Computed values

We ran r²SCAN on CrSbO4 (I41md, no. 109) and found that its magnetic moment is 0.00 μB per atom.

We ran HSE on Rb2Pb2Pt2O7 (P-1) and found that its magnetic moment is 0.00 μB per atom.

When Bi(HSeO3)(SeO3) (Cc, no. 9) is calculated with r2SCAN+D4, the magnetic moment is 0.00 μB per atom.

When Rb2Ag3In (Pmma, no. 51) is calculated with r²SCAN, the magnetic moment is 0.00 μB per atom.